Compound, Method, Remark, Result
CH3CH2CH2(ads) → CH3CHCH2(ads) + H(ads) on the Ir(111) surface, r2SCAN+rVV10//rev-vdW-DF2, the same calculation in rev-vdW-DF2 missed its lab check, reaction barrier measured from the adsorbed reactant 0.33 eV
the reaction Mo(CH2CHCH2)(CO)* → Mo(CH2CHCH2)* + CO* on Mo(110), rev-vdW-DF2, this method missed its lab check, reaction barrier measured from the adsorbed reactant 0.98 eV
the reaction CCHCHCHC* → CHCHCHC* + C* on Rh(111), RPBE//rev-vdW-DF2, -, reaction barrier measured from the adsorbed reactant 1.72 eV
the reaction Al(CH3)3* → Al(CH3)2* + CH3* on W(110), RPBE//rev-vdW-DF2, the saddle is mainly another motion than the bond's breaking; the top lies below the separated reactants or products, reaction barrier measured from the adsorbed reactant -0.02 eV; energy of the activated complex relative to the reactant in the gas phase -0.63 eV